DFT results

Task: estimate the LDA result for SnZnPAs in P3m1, #156 (remark: without LO-TO splitting).
Answer: ω_max(Γ) 326 cm-1

Task: estimate the LDA result for InCd2AlO5 in P63/mmc, #194.
Answer: calculated E_gap 0.21 eV

Q: What does PBEsol give for In3GaN2As2 in P-4m2?
A: The electronic density of states near the Fermi level (within about 0.4 eV) is 0.177 states/eV per atom.

Task: estimate the PBE+D3(BJ) result for a two-dimensional crystal of ordered Cd0.5Mg0.5Cl2.
Answer: EA 3.99 eV